DFT results

r2SCAN+rVV10 gives a bilayer of boron phosphide on MoSSe (S-Mo-Se from the bottom) with its upper layer shifted 1/6 of the cell's long diagonal from AbA Ac stacking (sites lettered from the bottom, anions in capitals, strained to a common lattice, AbA Ba is at 1/3) (remark: not checked against measurements) an energy vs. the AbA Ba stacking of 12.87 meV per unit cell, a d_int (distance between the layers' facing atomic planes) of 3.735 Å and an electrostatic potential jump from the vacuum below to the vacuum above of 841.5 mV.